{"compound": "Si2ON2", "space_group": "Cmc21", "system": "F on N's site", "method": "r2SCAN with HSE06 band edges", "max. stable charge state q [e]": 2, "q_min (lowest stable charge state) [e]": -2}
{"compound": "hydrogen interstitial in a-Ga₂O₃", "system": "mean over sites", "method": "r²SCAN", "remark": "a learned potential made the glass; not checked against measurements", "lowest single-hop barrier for proton transfer to another O, charge +1 [eV]": 0.67, "min. single-hop energy barrier for hydroxyl formation from H bound to metal, charge state -1 [eV]": 1.33}
{"compound": "amorphous HfO₂ film surface with an areal OH density of 6.7/nm²", "system": "isopropanol adsorbed, 1.19 nm² cell", "method": "transition-state theory on r2SCAN+rVV10", "remark": "not checked against measurements; one patch of a glass that a learned potential made", "activation energy of non-dissociative desorption at 250 °C (Arrhenius) [eV]": 1.14, "log10 of the pre-exponential factor for molecular desorption in s⁻¹ at 250 °C": 17.3, "log10(k_des/s⁻¹) for molecular desorption at 150 °C": 3.7, "log10(k_des/s⁻¹) for molecular desorption at 250 °C": 6.3, "log10(k_des/s⁻¹) for molecular desorption at 350 °C": 8.1, "log10(k_des/s⁻¹) for molecular desorption at 450 °C": 9.3}
{"compound": "gas-phase reaction WF6 + B(OH)(OSiH3)2 → W(OB(OSiH3)2)F5 + HF", "system": "second reactant: a molecular model of boron's hydroxyl; surface modeled: silica", "method": "ωB97X-D3(BJ)", "length of the newly formed W–O bond in the first product [Å]": 1.82, "Mayer bond order of the new W-O bond in the first product": 1.27, "Hirshfeld charge q(W) in the first product [e]": 0.97, "length of the newly formed H–F bond in the second product [Å]": 0.93, "second-product Mayer bond order for the newly created H–F bond": 0.97}
{"compound": "β-Si3N4(0001) with 6.0 OH and 6.0 NH per nm²", "system": "reaction O-H* + Hf(NMe2)4 → O-Hf(NMe2)3* + HNMe2 (Hf(NMe2)4 = tetrakis(dimethylamido)hafnium), 1.50 nm² cell, gas at 10 Pa", "method": "transition-state theory on optB88-vdW//r2SCAN+rVV10", "remark": "r2SCAN+rVV10 missed its lab check on sticking probabilities; a lower path may exist; the slab has a lower form", "decadic logarithm of the reverse reaction rate constant, k in s⁻¹, at 250 °C": 8.1, "log10 of the reaction probability per impingement at T = 250 °C": 0.0}
{"compound": "amorphous InGaZnO4 (cooled at 3 K/ps)", "system": "Ga atom (bonded to 4 O; 2.47 Å from the defect) at an O vacancy holding one H (charge -1; as H on metal; the missing O was bonded to 3 In; nearest metals In at 1.9 Å, In at 1.9 Å, In at 2.0 Å, Zn at 2.9 Å and Ga at 3.5 Å)", "method": "LAK on r2SCAN geometries", "remark": "such values missed their lab check; a learned potential made the glass; metals trap two of the electrons, and in HSE06 such forms are almost never as stable as charge +1; includes a lasting rearrangement of the glass", "⁷¹Ga NMR quadrupolar coupling parameter C_Q [MHz]": 27.1}
{"compound": "NH₂/H-terminated AlN(10-10) (one NH₂ on each top-layer Al, one H on each top-layer N)", "system": "Cl atom (in ClH2Si; bonded to Si; accepting 3 H bonds from N) of the adsorbed product of the step N-H* + SiH2Cl2 → N-SiH2Cl* + HCl, coverage 1.08 per nm²", "method": "r2SCAN on r2SCAN+rVV10 geometries", "remark": "the product may have lower forms", "atoms-in-molecules (AIM) charge on Cl in the ground state [e]": -0.79, "Bader charge on core-ionised Cl, counting the hole's positive charge [e]": 0.00, "change in adsorbate Bader electron population from the ground state to the core-hole state (overestimates electron transfer)": 0.18}
{"compound": "ZnTe", "space_group": "F-43m", "system": "Si on Zn's site", "method": "DD-RSH-CAM", "max. stable charge state q [e]": 2}
{"compound": "gas-phase reaction BiH3 + NH3 → BiH2(NH2) + H2", "method": "transition-state theory on PBE0-D3(BJ)", "remark": "not checked against measurements; the barrier from the reactants' complex may be much higher", "common logarithm of the pseudo-unimolecular rate constant in s⁻¹ at 200 °C with the co-reactant at 100 Pa": -14.5, "common logarithm of the pseudo-unimolecular rate constant in s⁻¹ at 300 °C with the co-reactant at 100 Pa": -11.3, "common logarithm of the pseudo-unimolecular rate constant in s⁻¹ at 400 °C with the co-reactant at 100 Pa": -9.1}
{"compound": "the gas-phase reaction CoCp(chd) + NH3 → Co(NH2)(chd) + CpH", "system": "chd: 1,3-cyclohexadiene", "method": "transition-state theory on CCSD(T)//PBE0-D3(BJ)", "remark": "not checked against measurements; the saddle lies below the separated products; a ground state's spin is unsure; a large T1 diagnostic; the products need a change of spin; the barrier from the reactants' complex may be much higher", "common logarithm of the pseudo-unimolecular rate constant in s⁻¹ at 200 °C with the co-reactant at 100 Pa": -21.1, "common logarithm of the pseudo-unimolecular rate constant in s⁻¹ at 300 °C with the co-reactant at 100 Pa": -16.9, "common logarithm of the pseudo-unimolecular rate constant in s⁻¹ at 400 °C with the co-reactant at 100 Pa": -14.0}
{"compound": "aqueous conversion of [Cu(NO3)(H2O)3] (tetrahedral, singlet, ligand bound by 1 O) to [Cu(NO3)(H2O)2] (T-shaped, singlet, ligand bound by 1 O)", "system": "balanced by liquid water; ligand, in any protonation state: nitrate", "method": "r2SCAN-D4/SMD//B3LYP-D4 with no outer waters", "remark": "not checked against measurements", "standard free energy change ΔG° at 25 °C [kJ/mol]": -3.6}
{"compound": "polar dissociation of an isolated Si(SiH₃)₃ molecule to Si(SiH₃)₂⁻ and SiH₃⁺ by electron impact", "method": "r2SCAN-D4//ωB97X-D3(BJ)", "remark": "not checked against measurements", "reaction threshold energy from thermochemistry at 0 K [eV]": 8.86}
{"compound": "P_Ir at the Σ3 (112)[1-10] STGB in CsCl-type IrAl", "system": "one solute atom per 0.88 nm²", "method": "PBEsol", "remark": "not checked against measurements", "Rice-Wang ΔW_sep per solute, most favorable free-surface site on either side of the fracture (< 0 embrittling) [eV]": -3.72}
{"compound": "dissociative electron ionisation of an isolated RuH₂F₂ molecule giving neutral RuHF₂, H⁺ and 2 outgoing electrons", "method": "ωB97M-V//ωB97X-D3(BJ)", "remark": "not checked against measurements", "reaction threshold energy from thermochemistry at 0 K [eV]": 15.82}
{"compound": "amorphous In-Zn oxide (In:Zn = 1:3)", "system": "O atom (bonded to 1 In and 3 Zn; to 2 In and 2 Zn without the defect; 3.17 Å from the defect) at an O vacancy holding one H (charge -1; as H on metal; the missing O was bonded to 1 In and 3 Zn; nearest metals Zn at 2.0 Å, Zn at 2.1 Å, Zn at 2.4 Å, In at 2.5 Å and Zn at 3.1 Å)", "method": "r²SCAN", "remark": "such values missed their lab check; a learned potential made the glass; it may ionize in a larger cell; metals trap two of the electrons, and in HSE06 such forms are almost never as stable as charge +1; includes a lasting rearrangement of the glass", "electric quadrupole coupling constant C_Q of the O-17 nucleus [MHz]": 2.43, "asymmetry parameter η of the electric field gradient tensor": 0.80}
{"compound": "bare Ru(0001) surface", "system": "reaction TiCl4 → TiCl3* + Cl*, 1.01 nm² cell, gas at 10 Pa", "method": "transition-state theory on r2SCAN+rVV10", "remark": "this method missed its lab check on sticking probabilities; a higher saddle may lie on the way; other bonds change too", "activation energy for reaction out of the adsorbed state from the Arrhenius equation at 250 °C [eV]": 0.20, "log₁₀ of the Arrhenius prefactor for the surface reaction starting from the adsorbed state, in s⁻¹, at 250 °C": 12.8, "log10 of the first-order rate constant for reaction of the adsorbed species, in s⁻¹, at 250 °C": 10.8, "decadic logarithm of the reverse reaction rate constant, k in s⁻¹, at 250 °C": 10.0, "log10 of the site-normalised forward rate (s⁻¹) at 250 °C, reverse step neglected": 4.2}
{"compound": "ferroelectric lithium niobate", "system": "B-for-Li substitution (BLi)", "method": "r²SCAN", "d_min(B–O), q = +2 [Å]": 1.40, "B displacement from the ideal lattice site, charge state +2 [Å]": 0.71, "d_min(B–O), q = +1 [Å]": 1.39, "B displacement from the ideal lattice site, charge state +1 [Å]": 0.69}
{"compound": "ZrN", "space_group": "Fm-3m", "system": "Pt migration by the vacancy mechanism, on N's site, paired with a vacancy of N, rich limits set by the pure elements or spontaneous vacancies, ignoring other compounds", "method": "r²SCAN", "remark": "this method missed its lab check; diffusion in real samples may be far faster", "Zr-rich activation energy for diffusion via equilibrium vacancies [eV]": 3.39, "N-rich activation energy for diffusion via equilibrium vacancies [eV]": 5.61}
{"compound": "substitutional Rh on the Mo site in freestanding 2H-MoSe₂ monolayer", "method": "dielectric-dependent range-separated hybrid r2SCAN", "remark": "a charge is only barely stable; such values missed their lab check", "(2+/+) CTL above the VBM [eV]": 0.08, "(2+/+) CTL below the CBM [eV]": 2.35, "vacuum-referenced (+2/+1) charge transition level [eV]": -5.90}
{"compound": "the aqueous cleavage of the Si-O bond of Si(OH)3-OCH3 (a cluster model of deposited SiO2) by acid hydrolysis with H3O⁺", "system": "3 further explicit waters, etchant at 1 mol/L, associative path", "method": "ωB97M-V/SMD//B3LYP-D4", "remark": "this method missed its lab check; the change with temperature is unreliable; probably too high, as the hydronium must stay beside the bond", "ΔG‡(80 °C, largest rise from reactants or any earlier minimum) [kJ/mol]": 78.7, "log10 of the Eyring rate constant per bond (s⁻¹) at 80 °C and 1 M etchant": 1.2, "ΔG‡(160 °C, largest rise from reactants or any earlier minimum) [kJ/mol]": 95.3, "log10 of the Eyring rate constant per bond (s⁻¹) at 160 °C and 1 M etchant": 1.5}
{"compound": "surface step Ni(PF₃)(ads) → Ni(ads) + PF₃(ads) on NiSi₂(111) with Si termination", "method": "harmonic transition-state theory on rev-vdW-DF2", "remark": "this method missed its lab check on barriers", "log10(k_f/s⁻¹) at 200 °C": 1.4, "log10(k_f/s⁻¹) at 300 °C": 3.5, "log10(k_f/s⁻¹) at 400 °C": 5.1, "log10 of the reverse rate constant in s⁻¹ at 300 °C, per site at unit coverages": 11.7}
{"compound": "the gas-phase dissociation Ru(acac)3 → Ru(acac)2 + acac", "system": "acac: acetylacetonato", "method": "B2GP-PLYP-D3(BJ)//ωB97X-D3(BJ)", "remark": "not checked against measurements", "BDE at 0 K [eV]": 3.33}
{"compound": "single Sn adatom on a free-standing pristine hexagonal SiO₂ bilayer", "system": "where it lands", "method": "r2SCAN+rVV10", "Bader partial charge of tin [e]": 0.03, "Hirshfeld moment on Sn [μB]": 1.82, "total magnetisation [μB]": 2, "shortest tin–oxygen distance [Å]": 2.71}
{"compound": "amorphous In-Ga-Zn oxide (In:Ga:Zn = 1:3:2)", "system": "In atom (neighbours O at 2.07, 2.13, 2.16, 2.17 and 2.22 Å; nearest metal Ga at 2.97 Å; 5.39 Å from the defect) at an O vacancy holding one H (charge 0; as H on metal; the missing O was bonded to 2 Ga and 1 Zn; nearest metals Zn at 1.4 Å, Ga at 1.9 Å, Ga at 2.3 Å, Zn at 3.1 Å and Zn at 3.7 Å)", "method": "r²SCAN", "remark": "not checked against measurements; a learned potential made the glass; this method's Ga and In couplings were 30 to 70% too small in two measured radicals; the isotropic part lacks core polarization; this form is never the stable one in HSE06", "A_iso(¹¹⁵In) [MHz]": 36.8, "principal value of A(¹¹⁵In) with the smallest magnitude [MHz]": 34.6, "principal value of A(¹¹⁵In) with the second-largest magnitude [MHz]": 34.7, "¹¹⁵In hyperfine coupling tensor principal component (largest in magnitude) [MHz]": 41.2}